crystal; case; theory; remark; activation barrier (from the adsorbed state) [eV]
hydroxylated ZrO2(-111) in the monoclinic phase, with 4.5 bridging OH/nm²; reaction O-H* + Hf(MeCp)2Me(OMe) → O-Hf(MeCp)2Me* + MeOH (Hf(MeCp)2Me(OMe) = methoxo(methyl)bis(methylcyclopentadienyl)hafnium), 1.33 nm² supercell; ωB97M-V//r2SCAN+rVV10; "r2SCAN+rVV10 missed its lab check on barriers; a lower path may exist; includes a rearrangement of the surface"; 0.84